Computed values

Formula, Symmetry, Theory, Result
PbFe2O4, Ama2, r2SCAN+U, density ρ 5.84 g/cm³; E_hull (compound itself excluded from the hull) 46 meV per atom
Fe₄BP, "Pmn2₁, orthorhombic", DFT-r2SCAN, largest local moment 2.55 Bohr magnetons; spontaneous magnetization 1.56 T; magnitude of the spin polarisation P at the Fermi energy 69 %; energy gain of the FM state over the most stable alternative spin configuration 5 meV per magnetic atom